Simulation summary

InS (space group P63/mmc), sheet, 2 layers by MACE-MPA-0+D3(BJ) (machine-learned potential) -> cleavage energy 0.3 J m⁻²
α-KHF2 (space group I4/mcm), (100) surface, 8.4 Å film by PBE0@PBE -> calculated minimum direct band gap 9.672 eV
BaN2 (space group C2/c), Zr substituting for Ba, 12.5% Zr by DFT (PBEsol) -> DOS near E$_F$ (about ±0.4 eV) 0.508 states/eV per atom
tetragonal scheelite KO$_4$I, (001)-oriented surface, slab thickness = 6.5 Å by DFT (PBE) -> surface energy σ 0.1 J m⁻²